DFT results

Ru (ruthenium metal) (space group P6$_3$/mmc), silicon atoms randomly occupying ruthenium lattice sites, N$_{defects}$/N$_{sites}$ = 12.0/100 by r²SCAN on PBEsol geometries => approx. Ru share of PDOS(E$_F$) 100 %, approx. Si share of PDOS(E$_F$) 0.0 %
WSi$_2$ (tungsten disilicide) (space group I4/mmm), randomly distributed N interstitials, N$_{defects}$/N$_{sites}$ = 5.8/100 by r²SCAN on PBEsol geometries => approx. W share of PDOS(E$_F$) 84 %, approx. Si share of PDOS(E$_F$) 13 %, approx. N share of PDOS(E$_F$) 3 %
Al2Ti (space group Cmmm), antisite disorder, long-range order parameter -0.01, where 1 is ordered and 0 random by r²SCAN on PBEsol geometries (remark: run without spin, though such a defect may be magnetic) => approx. Ti share of PDOS(E$_F$) 89 %, approx. Al share of PDOS(E$_F$) 11 %
WC (tungsten carbide) (space group P$\bar{6}$m2), silicon atoms randomly occupying tungsten lattice sites, c = 11.8/100 per lattice site, or 24% relative to W sites only by r²SCAN on PBEsol geometries (remark: some light atoms bonded to each other) => approx. W share of PDOS(E$_F$) 79 %, approx. C share of PDOS(E$_F$) 19 %, approx. Si share of PDOS(E$_F$) 2 %
TaSi$_2$ (tantalum disilicide) (space group P6$_2$22), tantalum atoms randomly occupying silicon lattice sites, c = 3.2/100 per lattice site, or 5% relative to Si sites only by r²SCAN on PBEsol geometries => approx. Ta share of PDOS(E$_F$) 85 %, approx. Si share of PDOS(E$_F$) 15 %
TiAl (titanium aluminide) (space group P4/mmm), anti-site disordering, S$_{LRO}$ = 0.75, versus 1 for the ordered crystal and 0 for random site occupancy by r²SCAN on PBEsol geometries => approx. Ti share of PDOS(E$_F$) 97 %, approx. Al share of PDOS(E$_F$) 3 %
Ir (iridium) (space group Fm$\bar{3}$m), copper atoms randomly occupying iridium lattice sites, N$_{defects}$/N$_{sites}$ = 2.9/100 by r²SCAN on PBEsol geometries => approx. Ir share of PDOS(E$_F$) 98 %, approx. Cu share of PDOS(E$_F$) 2 %
amorphous-phase Ta$_{30}$Si$_{45}$N$_{25}$, from a melt-quench simulation by r²SCAN on PBEsol geometries (remark: a learned potential made the glass) => estimated proportion of the projected density of states (PDOS) at E$_F$ due to Ta 76 %, estimated proportion of the projected density of states (PDOS) at E$_F$ due to Si 16 %, estimated proportion of the projected density of states (PDOS) at E$_F$ due to N 8 %
RhAl (rhodium aluminide) (space group Pm$\bar{3}$m), copper atoms randomly occupying aluminum lattice sites, c = 2.8/100 per lattice site, or 6% relative to Al sites only by r²SCAN on PBEsol geometries => approx. Rh share of PDOS(E$_F$) 93 %, approx. Al share of PDOS(E$_F$) 4 %, approx. Cu share of PDOS(E$_F$) 3 %
ZrSi (zirconium monosilicide) (space group Cmcm), random vacancies on the Si sublattice, c = 6.2/100 per lattice site, or 12% relative to Si sites only by r²SCAN on PBEsol geometries => approx. Zr share of PDOS(E$_F$) 93 %, approx. Si share of PDOS(E$_F$) 7 %
VSi$_2$ (vanadium disilicide) (space group P6$_2$22), random substitution of vanadium by silicon, c = 3.2/100 per lattice site, or 10% relative to V sites only by r²SCAN on PBEsol geometries => approx. V share of PDOS(E$_F$) 90 %, approx. Si share of PDOS(E$_F$) 10 %
Mo (space group Im-3m), randomly placed interstitial C atoms, 6.0 per 100 lattice sites by r²SCAN on PBEsol geometries => approx. Mo share of PDOS(E$_F$) 99 %, approx. C share of PDOS(E$_F$) 1 %
Ru$_2$Al$_3$ (space group I4/mmm), aluminum atoms randomly occupying ruthenium lattice sites, c = 6.0/100 per lattice site, or 15% relative to Ru sites only by r²SCAN on PBEsol geometries => approx. Al share of PDOS(E$_F$) 16 %, approx. Ru share of PDOS(E$_F$) 84 %
Rh (metallic rhodium) (space group Fm$\bar{3}$m), randomly distributed B interstitials, N$_{defects}$/N$_{sites}$ = 12.0/100 by r²SCAN on PBEsol geometries => approx. Rh share of PDOS(E$_F$) 100 %, approx. B share of PDOS(E$_F$) 0.0 %
Ti (titanium) (space group P6$_3$/mmc), randomly distributed N interstitials, N$_{defects}$/N$_{sites}$ = 12.0/100 by r²SCAN on PBEsol geometries => approx. Ti share of PDOS(E$_F$) 100 %, approx. N share of PDOS(E$_F$) 0.0 %
Ta2N (space group P-3m1), randomly placed Si atoms on Ta sites, 3.0 per 100 lattice sites, or 5% of the Ta sites by r²SCAN on PBEsol geometries (remark: many defects may have changed form on relaxing) => approx. Ta share of PDOS(E$_F$) 93 %, approx. N share of PDOS(E$_F$) 6 %, approx. Si share of PDOS(E$_F$) 1 %
Al3Ni (space group Pnma), antisite disorder, long-range order parameter 0.75, where 1 is ordered and 0 random by r²SCAN on PBEsol geometries => approx. Al share of PDOS(E$_F$) 32 %, approx. Ni share of PDOS(E$_F$) 68 %
Ta (tantalum metal) (space group Im$\bar{3}$m), silicon atoms randomly occupying tantalum lattice sites, N$_{defects}$/N$_{sites}$ = 3.0/100 by r²SCAN on PBEsol geometries => approx. Ta share of PDOS(E$_F$) 100 %, approx. Si share of PDOS(E$_F$) 0.0 %
Al$_3$Lu (space group Pm$\bar{3}$m), aluminum atoms randomly occupying lutetium lattice sites, c = 5.8/100 per lattice site, or 23% relative to Lu sites only by r²SCAN on PBEsol geometries => approx. Lu share of PDOS(E$_F$) 57 %, approx. Al share of PDOS(E$_F$) 43 %
TiSi (titanium monosilicide) (space group Pnma), anti-site disordering, S$_{LRO}$ = 0.90, versus 1 for the ordered crystal and 0 for random site occupancy by r²SCAN on PBEsol geometries (remark: run without spin, though such a defect may be magnetic) => approx. Ti share of PDOS(E$_F$) 94 %, approx. Si share of PDOS(E$_F$) 6 %
amorphous-phase Ta$_{36}$Si$_{54}$N$_{10}$, from a melt-quench simulation by r²SCAN on PBEsol geometries (remark: a learned potential made the glass) => estimated proportion of the projected density of states (PDOS) at E$_F$ due to Ta 80 %, estimated proportion of the projected density of states (PDOS) at E$_F$ due to Si 17 %, estimated proportion of the projected density of states (PDOS) at E$_F$ due to N 3 %
MoSi$_2$ (molybdenum disilicide) (space group I4/mmm), molybdenum atoms randomly occupying silicon lattice sites, c = 12.2/100 per lattice site, or 18% relative to Si sites only by r²SCAN on PBEsol geometries (remark: run without spin, though such a defect may be magnetic; a cell changed shape, which a film might not allow) => approx. Mo share of PDOS(E$_F$) 92 %, approx. Si share of PDOS(E$_F$) 8 %
IrAl (space group Pm$\bar{3}$m), iridium atoms randomly occupying aluminum lattice sites, c = 11.8/100 per lattice site, or 24% relative to Al sites only by r²SCAN on PBEsol geometries (remark: a cell changed shape, which a film might not allow) => approx. Ir share of PDOS(E$_F$) 100 %, approx. Al share of PDOS(E$_F$) 0.0 %
TiSi$_2$ (titanium disilicide) (space group Cmcm), anti-site disordering, S$_{LRO}$ = 0.75, versus 1 for the ordered crystal and 0 for random site occupancy by r²SCAN on PBEsol geometries => approx. Ti share of PDOS(E$_F$) 81 %, approx. Si share of PDOS(E$_F$) 19 %